formula & symmetry & theory & remark & result \\
\hline
Al3 As2 Ga1 P2 & Pm & PBE & - & minimum first-shell distance around P 2.381 angstrom; distance from phosphorus to the furthest atom in its first coordination sphere 2.410 angstrom \\
Bi1 Cd1 P1 Sn1 & R3m & PBE & doubtful & DOS near EF (about ±0.2 eV) 0.049 states/eV per atom \\